When Fe5Rh in C2/m is calculated with GGA-PBEsol, the volume is 11.7 Å³ per atom.
We ran SevenNet-l3i5 (machine-learned potential) on trigonal SrRh2P2 in #154 and found that its volume is 18.8 Å³ per atom.
When tetragonal NbGe2 in #139 is calculated with LDA, the volume is 15.6 Å³ per atom.
When TaNbRu4Rh2 in P4/mmm is calculated with PET-OMat-S (machine-learned potential), the volume is 14.8 Å³ per atom.